First-principles data

1. Ba2AuSb, (110) film, about 12 Å thick (on the ordered crystal's own axes): PBEsol+D3 ionization potential (IP) 3.1 eV
2. K4OBr2 in I4/mmm, (100) surface, 7.7 Å film: vdW-DF2 ionization potential (IP) 3.0 eV
3. MgZn2N2 in P-3m1, (10-11) surface, 12.8 Å film: DFT (r2SCAN) ionization potential (IP) 3.9 eV
4. SrThBr6, I at the Br position (next to 2 Th) in a sheet, 1/24 substitution: HISS ionization potential (IP) 7.5 eV
5. Mg2Al2S2Se3, neutral Se monovacancy (3-fold site) in a sheet, 36-atom simulation cell: HISS (remark: doubtful) ionization potential (IP) 5.6 eV
6. CuGaSTe in Cc, (010) surface, t_film = 4.0 Å: DFT (r2SCAN) ionization potential (IP) 5.6 eV
7. ordered Cs0.4Li0.6At in C2/m, (010) surface, t_film = 9.6 Å: DFT (r2SCAN) ionization potential (IP) 5.7 eV
8. trirutile-type NiSb2O6, (100) surface, t_film = 7.0 Å: DFT (r2SCAN) ionization potential (IP) 7.5 eV
9. Ga2AlB2As5 in R3m, (11-20) surface, t_film = 3.7 Å: DFT (r2SCAN) ionization potential (IP) 5.7 eV
10. zircon-type ScVO4 in I4_1/amd, (110) surface, t_film = 12.0 Å: hybrid DFT (HSE06) ionization potential (IP) 8.8 eV
11. CuC3NH4I in P-1, sheet, 2 layers: HSE06+D3 ionization potential (IP) 5.1 eV
12. Ca2Au2PSb in P3m1, (11-20) surface, t_film = 6.7 Å: hybrid DFT (HSE06) ionization potential (IP) 4.7 eV
13. InGaS3 in Cmc2_1, 2D sheet, 1L: PBEsol+D3(BJ) ionization potential (IP) 6.6 eV
14. SrPb2F6 in Immm, (110) surface, t_film = 10.1 Å: r2SCAN+rVV10 ionization potential (IP) 6.7 eV
15. Mg3HfTi2N6 in C2/m, (010) surface, t_film = 13.8 Å: HSEsol ionization potential (IP) 5.0 eV
16. hexagonal Gd2O3, (11-20) surface, t_film = 3.7 Å: hybrid DFT (HSE06) ionization potential (IP) 5.2 eV